{"compound": "N2H4 adsorbed on Rh(211) precovered with 1.7 (Cp) per nm²", "system": "1.78 nm² cell", "method": "rev-vdW-DF2", "remark": "the search may have missed a lower arrangement of the layer", "closest N(ads)–Rh(surf) contact [Å]": 2.17, "largest N-H bond length inside the adsorbate [Å]": 1.04, "adsorbate N–N bond length [Å]": 1.46}